Computed values

At the TASK level, an O vacancy near the interface of amorphous HfO2 on amorphous Al2O3 (1.9 Å into the amorphous Al2O3 from interface 2, at a site bonded to 3 Al + 1 Hf) (remark: one site in one model; a nearby site is lower; a lower state of another sort isn't counted; not converged with the cell's size; a lower structure may be missing; the same calculation in HSE06 missed its lab check) shows an ε(+2/0) − E_VBM, a-HfO2 of 3.46 eV.

At the HISS level, interstitial H near the a-HfO2/a-SiO2 interface (z = 0.7 Å into a-SiO2 (z = 0 at interface 2), nearest bonded atoms 1 O at q = +1 and 1 Hf at q = -1) (remark: one site in one model; a metastable level in HSE06; the H stays a proton, with its electrons on the stack's own atoms; its depth differs with its charge; the same calculation in HSE06 missed its lab check) shows an ε(+1/0) − E_VBM, a-HfO2 of 5.98 eV and an ε(0/-1) − E_VBM, a-HfO2 of 2.79 eV.